Calculated properties

crystal & space group & functional & calculated bandgap [eV] \\
\hline
LuMo5 & P4/mmm & optB88-vdW & 0.0 \\
Ba$_{4}$TeO$_{3}$ & Pm$\bar{3}$m & hybrid DFT (HSE06) & 2.7 \\